Mg₅PdSn in P4/mmm by PBEsol+SOC → density of states N(E) averaged over approximately EF ± 0.2 eV 0.280 states/eV per atom
Sc₂SbBi in P6₃/mmc by HSE → density of states N(E) averaged over approximately EF ± 0.2 eV 0.143 states/eV per atom
Sc₂GeTe in R3m by revTPSS → density of states N(E) averaged over approximately EF ± 0.2 eV 0.298 states/eV per atom, average Fermi velocity 4.080 10⁵ m/s, relative energy vs. the P63/mmc polymorph 89.31 meV atom⁻¹
ScPd₂Au in P4/mmm by BEEF-vdW → density of states N(E) averaged over approximately EF ± 0.2 eV 0.239 states/eV per atom, average Fermi velocity 3.564 10⁵ m/s, orientationally averaged unscreened plasma frequency 2.719 eV, ħω_p,ab 2.683 eV, c-axis Drude plasma frequency 2.788 eV, mean ρ0 × λ over crystal directions 37.79 10⁻¹⁶ Ω m²
Cd₄SnSe₅ in I4/mmm, -1% [110] uniaxial strain by GGA-PBEsol → density of states N(E) averaged over approximately EF ± 0.2 eV 0.190 states/eV per atom, strain energy 0.609 meV atom⁻¹, longitudinal stress in uniaxial tension (+) or compression (−) -0.897 GPa
Zr₂ZnGe in P4/mmm by HSE → density of states N(E) averaged over approximately EF ± 0.2 eV 0.705 states/eV per atom, average Fermi velocity 4.192 10⁵ m/s
BaCaCuAg in Amm2, on the lattice of BaCaAuAg by r²SCAN → density of states N(E) averaged over approximately EF ± 0.2 eV 0.623 states/eV per atom, average Fermi velocity 4.530 10⁵ m/s, orientationally averaged unscreened plasma frequency 3.770 eV, mean ρ0 × λ over crystal directions 18.71 10⁻¹⁶ Ω m²
IrPdSi in F-43m by r²SCAN → density of states N(E) averaged over approximately EF ± 0.2 eV 0.342 states/eV per atom, average Fermi velocity 8.800 10⁵ m/s, orientationally averaged unscreened plasma frequency 7.152 eV, mean ρ0 × λ over crystal directions 9.374 10⁻¹⁶ Ω m²